compound; symmetry; case; method; remark; result; observed
clean Ru(0001) surface; -; "reaction Ru(EtCp)2 → C14H17Ru* + H* (by C-H scission; Ru(EtCp)2 = bis(ethylcyclopentadienyl)ruthenium) at a full inhibitor layer of chlorotrimethylsilane (bound by SiMe3Cl → SiC3H8Cl* + ½ H2; 1.9 per nm²), less one molecule per cell,, 1.57 nm² periodic slab model"; rev-vdW-DF2//r²SCAN+rVV10; "not checked against measurements; the inhibitors move aside, over an unknown barrier; the reference layer relaxed to a lower form"; reaction energy from the separated reactants to the adsorbed products -1.31 eV; -
gas-phase reaction Ag(guan) → Ag + guan; -; guan: N,N'-diisopropyl-2-dimethylamidoguanidinato; CCSD(T)//PBE0-D3(BJ); "not checked against measurements; the program warned about an electronic state"; BDE_298 219.6 kJ/mol; -
(Ta, N) co-substituted perovskite SrTiO₃ (1 Ta on Ti sites and 1 N on O sites per 8 formula units); -; most favorable arrangement found, P1 symmetry, no external stress; r²SCAN+rVV10; not checked against measurements; "effective coordination number of Ti 5.8; largest Ti displacement magnitude u_max from ideal positions 0.10 Å; ⟨Ta–X⟩ bond length 1.986 Å; minimum Ta bond distance d_min 1.909 Å; effective coordination number of Ta 5.9; largest Ta displacement magnitude u_max from ideal positions 0.10 Å"; -
gas-phase reaction SiH3(NEt2) + H2O → SiH2(NEt2)(OH) + H2; -; -; r²SCAN-D4//PBE0-D3(BJ); "not checked against measurements; the barrier from the reactants' complex may be much higher"; one-step enthalpic barrier at 298 K, measured from the isolated reactants 107.8 kJ/mol; -
gas-phase reaction [InBr]2 → 2 InBr; -; -; CCSD(T)//PBE0-D3(BJ); -; Δ_dissH(298 K) 84.5 kJ/mol; -
pre-reactive complex for the protonolysis reaction RhCl(CO)₂ + HCOOH → Rh(HCOO)(CO)₂ + HCl in the gas phase; -; singlet state; ωB97M-V//ωB97X-D3(BJ); not checked against measurements; enthalpy relative to the separated reactants at 298 K -135.8 kJ/mol; -
4H-SiC; P63mc; B on Si's site next to a vacancy of C, on the hexagonal site of C and the quasi-cubic site of Si, net spin 1 μB at charge 0 and 0 μB at charge -1; hybrid DFT (HSE06); such values missed their lab check; "reorganisation energy λ for q = 0, starting at the q = -1 equilibrium geometry 0.50 eV; Huang–Rhys factor in charge state 0, starting from the geometry of charge state -1 13; ħΩ (charge 0, 0/-1 configuration coordinate) 33 meV; reorganisation energy λ for q = -1, starting at the q = 0 equilibrium geometry 0.37 eV; Huang–Rhys factor in charge state -1, starting from the geometry of charge state 0 8.9; ħΩ (charge -1, 0/-1 configuration coordinate) 35 meV"; -
interstitial O in a stack with an a-Al₂O₃ dielectric and Ru(0001) top and bottom electrodes; -; 3.5 angstrom beneath interface no. 1 within the electrode, 10.5×10¹³ per square centimetre; LAK; "one site in one model; not checked against measurements"; E_f at the electrode's EF (O₂ molecule reference) 1.02 eV; -
a-HfO₂ with 6.7 surface OH sites per nm²; -; "band of the bend of OH bonded to two Hf (the 4th highest in wavenumber of 5 such; 2 modes per cell), slab model with a cell area of 1.2 nm²"; r²SCAN+rVV10; "such values missed their lab check in r2SCAN+rVV10; one small patch, and a learned potential made the glass"; "ω_harm (intensity-weighted mean) 736 cm⁻¹; harmonic frequency ω of the deuterated analog (D for H) 567 cm⁻¹"; -
surface reaction CH₂CCH_ads → CHCCH_ads + H_ads on single-crystal W(110); -; -; optB88-vdW//rev-vdW-DF2; the same calculation in rev-vdW-DF2 missed its lab check; activation barrier relative to the adsorbed reactant 1.05 eV; -
aqueous cleavage of the Si-N bond of SiH(NH2)2-NHSiH3 (a cluster model of hydrogen-rich nitride or polysilazane) by F⁻; -; 3 extra explicit H2O, [etchant] = 1 M, associative pathway; r²SCAN-D4/SMD//B3LYP-D4; this method missed its lab check; "ΔG of the reactant complex vs. separated reactants (25 °C) 19.3 kJ/mol; first transition-state free energy referenced to the reactants at infinite separation (silicon–fluorine bond formation, 25 °C) 46.1 kJ/mol; Gibbs energy change from the separated reactants to the first intermediate (adduct) at 25 °C 26.2 kJ/mol; G(TS2) − G(separated reactants) for H transfer at 25 °C 50.5 kJ/mol; Gibbs free energy change from the separated reactants to the second intermediate, an adduct, at 25 °C 56.1 kJ/mol; G_rel of the 3rd TS (Si-N bond-breaking step, T = 25 °C, zero at isolated reactants) 61.3 kJ/mol"; -
In-Ga-Zn oxide (amorphous, 1:2:1 metal atomic ratio); -; "O atom (bonded to 2 In, 1 Ga and 1 Zn; 2.91 Å from the defect) at an O vacancy holding two H (charge +2; as one H on metal and a hydroxyl; the missing O was bonded to 1 Ga and 3 Zn; nearest metals Zn at 1.8 Å, Zn at 1.9 Å, Zn at 2.1 Å, Ga at 2.4 Å and In at 3.4 Å)"; DFT (r2SCAN); "not checked against measurements; a learned potential made the glass; without the cell's charged background, about 0.2 eV higher per unit of positive charge; with the core hole its sign may differ"; "initial-state O 1s binding energy relative to the average for oxygen in the defect-free film 0.10 eV; O 1s binding energy shift without final-state effects, relative to the same atom in the absence of the defect 0.37 eV"; -
Bi3Se4; R-3m; r2SCAN structure; hybrid DFT (HSE06); without dispersion, so weakly bound layers or chains may lie too far apart; ⟨vF⟩ 6.34 ×10⁵ m/s; -
amorphous Si3N4 with 4.3 NH2 and 4.3 NH per nm²; -; "reaction N-H* + RuCp2 → N-Ru(C5H5)* + CpH (RuCp2 = bis(cyclopentadienyl)ruthenium) at a full inhibitor layer of acetic acid (bound by AcOH + NH2* → C2H3O2* + NH3; 4.3 per nm²), 1.16 nm² cell, gas at 10 Pa"; transition-state theory on optB88-vdW//r²SCAN+rVV10; "not checked against measurements; its edge-sharing tetrahedra may be unusually reactive; one patch of a glass that a learned potential made; the slab has a lower form; with estimated vibrations"; "log10(net TOF / s⁻¹) at 150 °C, without competing reactions -28.5; log10(net TOF / s⁻¹) at 250 °C, without competing reactions -23.2; log10(net TOF / s⁻¹) at 350 °C, without competing reactions -19.5"; -
N₂H₄ on Ni(111); -; -; rev-vdW-DF2; this method missed its lab check on binding energies; "harmonic Gibbs free energy of adsorption at 10 Pa and 200 °C 0.00 eV; harmonic Gibbs free energy of adsorption at 10 Pa and 300 °C 0.26 eV; harmonic Gibbs free energy of adsorption at 10 Pa and 400 °C 0.51 eV"; -
Au; Fm3̄m, no. 225; freestanding [111]-oriented nanowire, 0.77 nm in diameter,, 19 atoms/cell, 300 K, I ∥ wire axis; PBEsol on rescaled r²SCAN geometries; "not checked against measurements; partly reconstructed from the ideal cut"; "ballistic electrical conductance for a chemical potential shift of -0.2 eV 3.33 G₀; ballistic electrical conductance for a chemical potential shift of -0.1 eV 3.37 G₀; ballistic electrical conductance for a chemical potential shift of +0.1 eV 3.96 G₀; ballistic electrical conductance for a chemical potential shift of +0.2 eV 4.00 G₀"; -
surface step CH₃CH₂OH* + F* → CH₃CH₂O* + HF* on an Ir(111) slab carrying 11.6 preadsorbed F atoms per nm²; -; periodic surface cell of 1.03 square nanometres; harmonic transition-state theory on RPBE//rev-vdW-DF2; "only an estimate, as no saddle converged; may be too fast, as any rise to the separated fragments isn't counted"; "log10 of the forward rate constant in s⁻¹ at 200 °C, per site at unit coverages 11.1; log10 of the forward rate constant in s⁻¹ at 300 °C, per site at unit coverages 11.5; log10 of the forward rate constant in s⁻¹ at 400 °C, per site at unit coverages 11.8"; -
threefold-coordinated Si atom with one dangling bond and three C neighbours, near the interface between Al₂O₃ and 4H-SiC(0001); -; 0.8 Å into the 4H-SiC from interface 1, the Si face, (0001), of 4H-SiC against Al2O3, total charge 0, reaction: Si• + H2O → Si-OH + H; hybrid DFT (HSE06); "one path at one site in one model; an end point may not be fully relaxed; not checked against measurements"; ΔEIS vs. DB⁰ + H₂O(g) 0.08 eV; -
an O vacancy in amorphous In-Ga oxide (In:Ga = 1:5); -; 180-atom sample no. 4; HISS + transition-state theory with r²SCAN prefactors; "a learned potential made the glass; not checked against measurements; corrected for the glass's own relaxation"; "log₁₀(D / cm² s⁻¹) at 100 °C for EF = E_CBM, including trapping at q = 0 -32.5; log₁₀(D / cm² s⁻¹) at 200 °C for EF = E_CBM, including trapping at q = 0 -25.7; log₁₀(D / cm² s⁻¹) at 300 °C for EF = E_CBM, including trapping at q = 0 -21.3; log₁₀(D / cm² s⁻¹) at 400 °C for EF = E_CBM, including trapping at q = 0 -18.2"; -
InGaZnO₄ in a low-density amorphous state at 4.75 g/cm³; -; "Ga atom (bonded to 4 O; 2.59 Å from the defect) at interstitial H (charge -1; as a hydroxyl; nearest metals Zn at 2.4 Å, Zn at 2.4 Å, Zn at 2.5 Å, Zn at 2.5 Å and Ga at 2.6 Å)"; LAK on r²SCAN geometries; "such values missed their lab check; a learned potential made the glass; it may ionize in a larger cell; metals trap two of the electrons, and in HSE06 such forms are almost never as stable as charge +1; the sign means little, as η is near 1"; ⁷¹Ga quadrupole coupling C_Q (eQV_zz/h) -9.9 MHz; -
CaF2; Fm-3m; Li on Ca's site; DFT (r2SCAN); -; "unpaired-spin count for q = +1 0.0; unpaired-spin count for q = 0 1; unpaired-spin count for q = -1 0.0; local magnetic moment on the Li atom in charge state 0, within its PAW sphere 0.00 μ_B"; -
a-SiO₂ slab with 4.1 surface OH per nm²; -; "reaction [C4H12NSi]* + Mo(cht)(CO)3 → [C4H12NSi]Mo(cht)(CO)2* + CO (Mo(cht)(CO)3 = tricarbonyl(cycloheptatriene)molybdenum) at a full inhibitor layer of bis(dimethylamino)dimethylsilane (bound by SiMe2(NMe2)2 + H* → SiC4H12N* + C2H7N; 2.1 per nm²), A = 1.45 nm², P = 10 Pa"; transition-state theory on r²SCAN+rVV10; "not checked against measurements; from a constrained structure, not a true saddle; one patch of a glass that a learned potential made; the reference layer relaxed to a lower form; the slab has a lower form; with estimated vibrations"; "Arrhenius activation energy for reaction from the adsorbed state (250 °C) 1.50 eV; log10(A / s⁻¹) for the reaction from the adsorbed state at 250 °C 12.6; log10 k_fwd (k_fwd in s⁻¹, adsorbed reactant) at 250 °C -1.8; log10 of the back-reaction rate constant in s⁻¹ at 250 °C 10.2; log10 of the reactive sticking coefficient at 250 °C -12.8"; -
aqueous [RuF(OH)₄(H₂O)]⁻ ion; -; octahedral, S = 1; ωB97M-V/SMD//B3LYP-D4 with no outer waters; -; "IAO partial charge of Ru 1.70 e; IAO-derived charge of ligand F -0.68 e; mean IAO partial charge on the OH ligands -0.54 e; q_IAO(H2O ligand) 0.16 e; q_IAO(most positive H) 0.438 e; net spin population (α − β) on Ru 1.64"; -
NH₃(ads) → NH₂(ads) + H(ads) on Mo(110) at a C₆H₆ precoverage of 1.1 nm⁻²; -; periodic surface cell of 1.75 square nanometres; r²SCAN+rVV10//rev-vdW-DF2; "the same calculation in rev-vdW-DF2 missed its lab check on clean surfaces' barriers; the clean surface's cell may differ in width"; transition-state energy relative to that on the clean surface, both referenced to the gas phase 0.12 eV; -
organosilicate glass (SiCOH) with two methyl groups to three Si (modelled as Si27C18O45H54); -; reaction Si-CH3 + HBr → Si-Br + CH4 of one molecule with one Si-CH3 bond, at one 1.85 Å bond picked for a low product, with the attacked Si bonded to 3 O and 1 C, and the leaving C to 3 H and 1 Si at angles of 111°, 111° and 111° to the bond; PBE0-D3(BJ) on r²SCAN+rVV10 geometries; "the same calculation in r2SCAN+rVV10 missed its lab check on reaction energies; the glass is a bond-switching model"; net reaction energy (zero at infinitely separated molecule and glass, byproduct evolved as free gas, exothermic negative) -1.09 eV; -
amorphous Si₂₈B₂₄N₅₄C₈H₁₀ cell representing SiBCN with 8 at.% H; -; reaction Si-N + H2O → Si-OH + H-N of one molecule with one Si-N bond, single site selected for low ETS, d(Si–N) = 1.86 Å, attacked Si bonded to 3 N + 1 C, leaving N to 3 Si, ∠Si–N–Si = 107° and 119° from this bond; r²SCAN+rVV10; "barely checked against measurements; the glass is a bond-switching model; this glass's gap and easiest reactions may be those of defects; probably about 0.2 eV too low, to judge by coupled cluster on molecules"; "saddle-point energy (isolated molecule + pristine glass taken as zero) -0.65 eV; activation energy relative to the molecule's lowest-energy state next to the bond 0.23 eV"; -
reactant complex of the gas-phase oxidative addition Rh(acac)(cod) + HCl → RhH(acac)(cod)Cl; -; "singlet; acac: acetylacetonate, cod: 1,5-cyclooctadiene"; ωB97X-D3(BJ); -; "Cl–H separation for the bond that undergoes scission in the reaction 1.32 Å; MBO of the Cl–H bond that breaks in the reaction 0.90; Rh–Cl separation for the bond created by the reaction 4.41 Å; Rh–Cl Mayer BO (bond made in the reaction) 0.00; Rh–H separation for the bond created by the reaction 3.25 Å; Rh–H Mayer BO (bond made in the reaction) 0.00"; -
amorphous In-Ga-Zn oxide (In:Ga:Zn = 2:3:1); -; "Zn atom (bonded to 4 O; 3.73 Å from the defect) at an O vacancy holding one H (charge -1; as H on metal; the missing O was bonded to 1 In and 2 Ga; nearest metals Ga at 1.8 Å, Ga at 1.8 Å, In at 2.1 Å, Ga at 3.6 Å and Ga at 3.6 Å)"; DFT (r2SCAN); "such values missed their lab check; a learned potential made the glass; it may ionize in a larger cell; metals trap two of the electrons, and in HSE06 such forms are almost never as stable as charge +1"; "⁶⁷Zn C_Q 21.2 MHz; quadrupolar asymmetry 0.45"; -
hcp Ca; P6₃/mmc, no. 194; -; RPBE; -; "length of lattice vector a 3.973 Å; c lattice constant 6.534 Å"; a = 3.98, c = 6.52 Å (β, hcp)
In-Ga-Zn oxide (amorphous, 2:2:1 metal atomic ratio); -; "O atom (bonded to 4 In; to 3 In without the defect; 2.59 Å from the defect) at interstitial H (charge -1; as H on metal; nearest metals In at 1.8 Å, In at 2.0 Å, Ga at 2.8 Å, In at 3.1 Å and Zn at 3.2 Å)"; LAK on r²SCAN geometries; "such values missed their lab check; a learned potential made the glass; usually not the lowest form at this charge"; ¹⁷O quadrupolar coupling constant C_Q 2.10 MHz; -
HfO₂/SiO₂ on strained Si₀.₇₅Ge₀.₂₅(001) lattice-matched in plane to Si; -; "Si atom (bonded to 1 H at 1.46 Å and 3 O at 1.61 to 1.62 Å; bonded to the added H; 2.9 Å into the amorphous SiO2 from the SiO2/HfO2 interface nearest the channel's upper face) at interstitial H (charge -1; 2.2 Å into the amorphous SiO2 from the Si0.75Ge0.25/SiO2 interface at the channel's upper face) in a stack"; PBEsol ΔSCF on HSE06 geometries; "atoms' shifts narrowly missed their lab check; one small model of the interface; the alloy is an ordered stand-in; includes a wider rearrangement of the stack; atoms move off their sites; without the defect, a final state kept from drawing electrons into an empty level; the frozen core made Si's shifts 12% too large in test molecules"; "ΔEB(Si 2p) relative to the same atom in the defect-free system -0.33 eV; initial-state part of the defect-induced Si 2p BE shift (same atom, with vs. without the defect) -0.36 eV; final-state contribution to the Si 2p core-level shift relative to the same atom without the defect 0.03 eV"; -
AlN; P63mc; wurtzite structure, in compression along [2-1-10], other stresses relaxed; RPBE; past the first instability in r2SCAN; "compressive true stress σ_true at 16% compressive strain 79.3 GPa; compressive true stress σ_true at 18% compressive strain 95.5 GPa; compressive true stress σ_true at 20% compressive strain 115.7 GPa; compressive true stress σ_true at 22% compressive strain 136.6 GPa; compressive true stress σ_true at 24% compressive strain 163.0 GPa; compressive true stress σ_true at 26% compressive strain 190.1 GPa"; -